Computed values

Calculations on zirconium-site scandium (ScZr) in ZrS (space group P4/nmm) (1 in 16) with DFT-r2SCAN yield an energy of substitution of -0.77 eV.
With mBEEF, we obtain for CaYAgS3 (space group P2_1/m) a me* of 0.60 m0.